Computed values

compound	space group	functional	remark	bulk modulus [GPa]
trigonal La₂AgIn₃	P3m1	DFT (PBEsol)	-	61
orthorhombic Ti₃Mo	Imma	EAM (force field)	doubtful: it relaxed to a cell whose proportions differ from the given one's by over 8%	136
Y2SnS	R-3m	DFT-LDA	-	86
monoclinic AgInSSe	Cc	DFT (PBEsol)	-	56
tetragonal AgGaSn₂	P4/mmm	PET-OMat-S (machine-learned potential)	-	52
In2Te5	I4/m	PET-OMAD-S (machine-learned potential)	-	22
rhombohedral Zn₂ZrTiO₆	R3	PBE0+SOC	-	200
ScZn2	P6/mmm	DFT (PBEsol)	-	87
monoclinic Ca₂Hf₃O₈	C2/m	MACE-MPA-0 (machine-learned potential)	-	118
Sc2ZnHfO6	R3	DFT (PBEsol)	-	175
orthorhombic In₃PAsSb	C222₁	PET-OMAD-S (machine-learned potential)	-	52
tetragonal Ti₄TaC₄	I4/m	GFN1-xTB (tight binding)	-	248